Q: What does r2SCAN+rVV10 give for dihafnium selenide (space group P-3m1, no. 164)?
A: The ΔHf is -0.89 eV/atom.